First-principles data

The reaction [C5H7O2]* + Hf(NMe2)4 → NMe2* + [C5H7O2]Hf(NMe2)3* (Hf(NMe2)4 = tetrakis(dimethylamido)hafnium) at a full inhibitor layer of acetylacetone (enol) (bound by Hacac + OH* → C5H7O2* + H2O; 3.3 per nm²) on amorphous HfO2 with 6.7 OH per nm² (1.19 nm² cell) was studied in r2SCAN+rVV10 (remark: not checked against measurements; a product has no bond to the surface, and might desorb; one patch of a glass that a learned potential made), where its reaction energy from the separated reactants to the adsorbed products equals -0.61 eV.
Within rev-vdW-DF2, the elementary step Ru(acac)2* + H* → Ru(acac)* + acacH* over Ru(10-15) (Hacac: acetylacetone (enol), acac: acetylacetonate) (remark: this method puts whole depositions too far uphill) is found to have a reaction energy with each species adsorbed separately of 0.06 eV.
The reaction N-H* + Ru(tmm)(CO)3 → N-Ru(CO)3(tmm·H)* (Ru(tmm)(CO)3 = tricarbonyl(trimethylenemethane)ruthenium) at a full inhibitor layer of CF3COOH (bound by CF3COOH + NH2* → C2O2F3* + NH3; 3.4 per nm²), less one molecule per cell, on amorphous Si3N4 with 4.3 NH2 and 4.3 NH per nm² (1.16 nm² cell) was studied in HSE06-D3(BJ)//r2SCAN+rVV10 (remark: not checked against measurements; its edge-sharing tetrahedra may be unusually reactive; one patch of a glass that a learned potential made; the slab has a lower form), where its reaction energy from the separated reactants to the adsorbed products equals 0.15 eV.
Within rev-vdW-DF2//r2SCAN+rVV10, the reaction Hf(NMe2)4 → C8H23HfN4* + H* (by C-H scission; Hf(NMe2)4 = tetrakis(dimethylamido)hafnium) at a full inhibitor layer of acetylacetone (enol) (bound by Hacac → C5H7O2* + ½ H2; 3.3 per nm²) on Mo (110), bare (slab cell with a surface area of 1.54 nm²) (remark: not checked against measurements; a product has no bond to the surface, and might desorb) is found to have a reaction energy from the separated reactants to the adsorbed products of 0.50 eV.
Within r2SCAN+rVV10//rev-vdW-DF2, CH<sub>2</sub>CHCCH<sub>2</sub>(ads) → CH<sub>2</sub>CHCCH(ads) + H(ads) on the Rh(211) surface (remark: not checked against measurements; the slab's lower magnetic state isn't used) is found to have a reaction energy with each species adsorbed separately of -0.63 eV.
Within optB88-vdW//rev-vdW-DF2, AlH(CH<sub>3</sub>)<sub>2</sub>I(ads) → Al(CH<sub>3</sub>)<sub>2</sub>I(ads) + H(ads) on Al-terminated Al<sub>3</sub>Ta(110) (remark: this method puts whole depositions too far uphill) is found to have a reaction energy with each species adsorbed separately of 0.18 eV.
Within ωB97M-V//r2SCAN+rVV10, the reaction Ge-H* + SiH2Cl2 → Ge-Cl* + SiH3Cl on dimerized Ge(100)-(2×1) surface saturated with one H atom per dimer atom (slab cell with a surface area of 1.28 nm²) (remark: not checked against measurements) is found to have a reaction energy from the separated reactants to the adsorbed products of -0.16 eV, a reaction energy to the fully separated products, referenced to the separated reactants of 0.18 eV and a desorption energy E<sub>des</sub> of the gas-phase product of 0.34 eV.
the reaction cyclo[CCCHCHCH]* → CHCHCHCC* on Mo/N-terminated β-Mo2N(001) was studied in RPBE//rev-vdW-DF2 (remark: not checked against measurements), where its reaction energy with each species adsorbed separately equals 0.10 eV.